Computed values

- rhombohedral K3Pr3ZrS8 [R-3m]: r2SCAN+rVV10 shifted to the HSE06 gap (remark: 4f levels left out) calculated optical absorption onset relative to E_g 0.45 eV, photon energy hν at the 10 per micron onset of direct absorption 3.44 eV, direct contribution to the absorption coefficient at 589 nm 0.00 per μm, limiting efficiency of a 0.5-micrometre-thick solar cell based on the direct absorption spectrum 3.6 %
- hexagonal Mn3Pd2Au3 [P-62m]: DFT (r2SCAN) magnitude of e²qQ/h at the Pd site 21.4 MHz, highest nuclear quadrupole resonance frequency of palladium 5.80 MHz
- monoclinic Rb2ThPaTe4 [P2/m]: r2SCAN+rVV10 Pa spin moment magnitude (with SOC) 1.37 μ_B
- tetragonal YScCu2As4 [P4mm]: DFT (r2SCAN) ⟨ε_2^inter⟩ (800–2500 nm) 19
- tetragonal Ba2TmO3Cl [P4/nmm]: DFT (r2SCAN) (remark: 4f levels left out) convex hull distance ΔE_hull 0.0 meV/atom, mass density 6.26 g/cc
- cubic ordered GaAs0.25P0.75 [P-43m]: DFT (r2SCAN) mean net atomic charge of Ga from Bader analysis 0.88 e, mean net atomic charge of As from Bader analysis -0.78 e, mean net atomic charge of P from Bader analysis -0.91 e
- tetragonal Zr5Ru4Ir [P4/mmm]: DFT (r2SCAN) Drude plasma energy ħΩ_p 4.22 eV, rms Fermi velocity ⟨v_F²⟩^(1/2) 5.70 ×10⁵ m/s, ρλ 17.0 ×10⁻¹⁶ Ω m², lowest plasma frequency ω_p 3.82 eV, ħω_p (max) 4.41 eV, product of bulk resistivity and mean free path (ρ_0λ) along the optimal axis 15.5 ×10⁻¹⁶ Ω m²
- monoclinic SbH [C2/m]: r2SCAN+rVV10 d_NN(H–H) 0.75 Å, d_NN(Sb–Sb) 2.86 Å
- orthorhombic V3Mn4Al [Pmmm]: DFT (r2SCAN) stiffness coefficient c11 187 GPa, stiffness coefficient c12 55.8 GPa, stiffness coefficient c13 57.6 GPa, stiffness coefficient c22 224 GPa, stiffness coefficient c23 12.9 GPa, stiffness coefficient c33 227 GPa
- monoclinic AgHg(SO4)2 [C2/m]: r2SCAN shifted to the HSE06 gap calculated optical absorption onset relative to E_g 0.10 eV, photon energy hν at the 10 per micron onset of direct absorption 1.80 eV, direct contribution to the absorption coefficient at 589 nm 11 per μm, limiting efficiency of a 0.5-micrometre-thick solar cell based on the direct absorption spectrum 25.5 %
- monoclinic PbHfGe2O7 [C2]: DFT (r2SCAN) heat of formation -2.26 eV atom⁻¹
- trigonal Ag2NiO3 [P-3m1]: r2SCAN+U Bader volume averaged over Ag sites 14.1 Å³, Bader volume averaged over Ni sites 8.3 Å³, Bader volume averaged over O sites 10.3 Å³